r2SCAN predicts that a random solid solution of GaP0.967N0.033 [P63mc, hexagonal] has a cell volume per atom of 19.9 Å³ per atom. r2SCAN gives HfSe [P-6m2] a cell volume per atom of 19.3 Å³ per atom. r²SCAN+rVV10 predicts that Ni3Bi2 [P-3m1, trigonal] has a cell volume per atom of 19.0 Å³ per atom. r2SCAN predicts that a random solid solution of Al0.25Ir0.75F3 [R-3c, rhombohedral] has a cell volume per atom of 11.7 Å³ per atom.